a-InGaZnO₄ cooled at a rate of 270 × 10¹² K/s, O atom (bonded to 2 In and 1 Ga; 3.45 Å from the defect) at interstitial H (charge -1; as a hydroxyl; nearest metals Ga at 2.4 Å, In at 2.5 Å, Zn at 2.5 Å, In at 2.8 Å and In at 2.8 Å) / HSE06 on r2SCAN geometries (remark: such values missed their lab check; a learned potential made the glass; metals trap two of the electrons, and in HSE06 such forms are almost never as stable as charge +1; includes a lasting rearrangement of the glass; the sign means little, as η is near 1) / oxygen-17 quadrupolar coupling C_Q 3.27 MHz
a-Ga-Zn-O (cation ratio Ga:Zn = 2:1), O atom (bonded to 1 Ga and 3 Zn at 1.90 to 2.08 Å), defect-free, melt-quenched sample 2 / r2SCAN with semicore states (remark: such values missed their lab check; a learned potential made the glass; the sign means little, as η is near 1) / oxygen-17 quadrupolar coupling C_Q -2.58 MHz
a-InGaZnO (In:Ga:Zn = 1:4:1), O atom (bonded to 3 Ga at 1.87 to 2.03 Å), defect-free, melt-quenched sample 2 / HSE06 on r2SCAN geometries (remark: such values missed their lab check; a learned potential made the glass; the sign means little, as η is near 1) / oxygen-17 quadrupolar coupling C_Q -4.20 MHz
amorphous In-Ga-Zn oxide (In:Ga:Zn = 1:1:4), O atom (bonded to 1 Ga and 2 Zn at 1.82 to 1.98 Å), defect-free, quenched sample 1 / HSE06 on r2SCAN geometries (remark: such values missed their lab check; a learned potential made the glass; the sign means little, as η is near 1) / oxygen-17 quadrupolar coupling C_Q 4.85 MHz
a-InGaZnO (In:Ga:Zn = 10:1:1), O atom (bonded to 4 In; 2.95 Å from the defect) at interstitial H (charge +1; as a hydroxyl; nearest metals In at 2.5 Å, In at 2.6 Å, In at 2.6 Å, In at 2.9 Å and In at 3.1 Å) / HSE06 on r2SCAN geometries (remark: such values missed their lab check; a learned potential made the glass) / oxygen-17 quadrupolar coupling C_Q -2.47 MHz
amorphous In₂O₃, O atom (bonded to 4 In; 3.27 Å from the defect) at an O vacancy (charge +2; the missing O was bonded to 3 In; nearest metals In at 2.1 Å, In at 2.5 Å, In at 3.3 Å, In at 3.4 Å and In at 3.5 Å) / r²SCAN (remark: such values missed their lab check; a learned potential made the glass; includes a lasting rearrangement of the glass; the sign means little, as η is near 1) / oxygen-17 quadrupolar coupling C_Q 2.75 MHz / quadrupole asymmetry parameter η 0.97
a-Ga-Zn-O (cation ratio Ga:Zn = 5:1), O atom (bonded to 3 Ga; 3.07 Å from the defect) at an O vacancy (charge 0; the missing O was bonded to 2 Ga and 2 Zn; nearest metals Zn at 1.6 Å, Ga at 1.6 Å, Zn at 2.2 Å, Ga at 2.3 Å and Ga at 3.2 Å) / r²SCAN (remark: such values missed their lab check; a learned potential made the glass) / oxygen-17 quadrupolar coupling C_Q 5.81 MHz / quadrupole asymmetry parameter η 0.31
a-InGaZnO (In:Ga:Zn = 5:1:6), O atom (bonded to 1 Ga and 3 Zn; 3.86 Å from the defect) at interstitial H (charge +1; as a hydroxyl; nearest metals Zn at 2.5 Å, In at 2.5 Å, Ga at 2.6 Å, Zn at 2.7 Å and Zn at 3.0 Å) / HSE06 on r2SCAN geometries (remark: such values missed their lab check; a learned potential made the glass; includes a lasting rearrangement of the glass) / oxygen-17 quadrupolar coupling C_Q -2.86 MHz